DFT results

Task: estimate the r2SCAN+rVV10 result for CuGa2(SeO3)4 [P21/c].
Answer: Se–O nearest-neighbor distance 1.68 angstrom, Ga–O nearest-neighbor distance 1.90 angstrom and Cu–O nearest-neighbor distance 1.91 angstrom

Q: What does HSE06 hybrid DFT give for KPb2ScCl8 [P2/m]?
A: The calculated lowest direct bandgap is 4.33 eV, the calculated Eg (with SOC) is 3.76 eV and the calculated Eg^dir (with SOC) is 3.76 eV.

Task: estimate the r2SCAN+rVV10 result for Cs2KHTe [P4/mmm].
Answer: E above hull 45 meV/atom, E_coh 2.32 eV/atom, crystallographic density Dx 3.90 g/cm³ and formation energy with SOC -0.853 eV/atom

Task: estimate the r2SCAN meta-GGA result for Pd6Zn5In [Cmmm].
Answer: palladium 4d density of states at the Fermi energy per eV per palladium atom 0.14, zinc 3d density of states at the Fermi energy per eV per zinc atom 0.006, indium 5s density of states at the Fermi energy per eV per indium atom 0.062 and indium 5p density of states at the Fermi energy per eV per indium atom 0.50

Q: What does r2SCAN+rVV10 give for Bi(N3)3 (bismuth(III) azide) [P-1]?
A: The E above hull is 567 meV/atom, the E_coh is 4.05 eV/atom, the crystallographic density Dx is 4.14 g/cm³ and the formation energy with SOC is 0.570 eV/atom.

Task: estimate the r2SCAN meta-GGA result for VCr3Al2 [P4mm].
Answer: mean atomic volume 14 Å3/atom

Q: What does r2SCAN meta-GGA give for Ta4CTe5 [C2/m]?
A: The ε″ (interband, 0.5 eV) is 32, the ε″ (interband, 0.75 eV) is 24, the ε″ (interband, 1 eV) is 16, the ε″ (interband, 1.25 eV) is 15, the ε″ (interband, 1.5 eV) is 14 and the ε″ (interband, 2 eV) is 12.

Task: estimate the r2SCAN+U result for La2TiVO6 [P21/c].
Answer: average atomic basin volume of lanthanum from Bader analysis 17.6 Å3, average atomic basin volume of titanium from Bader analysis 6.7 Å3, average atomic basin volume of vanadium from Bader analysis 9.0 Å3 and average atomic basin volume of oxygen from Bader analysis 12.2 Å3

Task: estimate the r2SCAN meta-GGA result for La3Zn2Ga [P4/mmm] (remark: metallic, and in good metals electrons carry most of the heat).
Answer: bulk modulus divided by modulus of rigidity 1.97, longitudinal sound velocity vL 3.61 km/s, S-wave velocity VS 1.99 km/s, vm 2.22 km/s, Debye temperature 221 K and κ_min 0.47 W/(m·K)

Q: What does r2SCAN meta-GGA give for ScRhZnGa [F-43m]?
A: The B0 is 139 GPa.

Task: estimate the r2SCAN meta-GGA result for La2MgCu2 [P4/mbm] (remark: metallic, and in good metals electrons carry most of the heat).
Answer: κe (Wiedemann–Franz, 300 K) 9.2 W/(m·K), bulk modulus divided by modulus of rigidity 3.23, longitudinal sound velocity vL 3.56 km/s, S-wave velocity VS 1.67 km/s, vm 1.87 km/s, Debye temperature 192 K and κ_min 0.45 W/(m·K)

Q: What does r2SCAN meta-GGA give for Rb2BaCdF6 [P21/c]?
A: The average atomic basin volume of rubidium from Bader analysis is 26.7 Å3, the average atomic basin volume of barium from Bader analysis is 24.9 Å3, the average atomic basin volume of cadmium from Bader analysis is 14.5 Å3 and the average atomic basin volume of fluorine from Bader analysis is 17.7 Å3.

Q: What does r2SCAN meta-GGA give for Y2BiOsO8 [Cmmm]?
A: The formation energy per atom is -2.2 eV/atom.

Task: estimate the HSE06 hybrid DFT result for CaPt2O4 [P42/mmc].
Answer: maximum absolute local magnetic moment on Pt (atomic-sphere integration) 0.14 μB and maximum absolute local magnetic moment on O (atomic-sphere integration) 0.11 μB

Task: estimate the r2SCAN meta-GGA result for hcp scandium [P63/mmc].
Answer: log-log slope of magnetic moment versus volume -0.06 and K 57.1 GPa
Experimentally, it has a bulk modulus of 56.9 GPa.

Q: What does r2SCAN meta-GGA give for MgAg3Al2 [P63/mmc]?
A: The optical absorption per unit volume of a small spherical particle in water between 400 and 700 nm is 10 μm²/μm³ and the optical absorption per unit volume of a small spherical particle in water between 700 and 1350 nm is 3.4 μm²/μm³.